- NbN(101̄0) (P6̄m2) on an In₄Sn₃O₁₂(001) (P1̄) substrate: r2SCAN+rVV10 (remark: this method failed a lab check: work of separation) interfacial work of separation 1.11 J/m2
- Pd(111) on LaInO3(100) (orthorhombic perovskite structure): r2SCAN+rVV10 with HSE06 band edges Schottky barrier Φn 2.08 eV
- Os(0001) on TaB(101) (CrB structure): r2SCAN+rVV10 interfacial work of separation 5.17 J/m2, work of adhesion (lesser of the work of separation and twice the metal surface energy) 5.17 J/m2, contact angle 65 °, metal–substrate distance 1.70 Å
- Fm-3m CaF2(111) on C2/m Zn2V2O7(110): r2SCAN+rVV10 interfacial work of separation 0.86 J/m2, shortest nearest-neighbor distance across the interface 2.10 Å, interfacial dipole -1.00 eV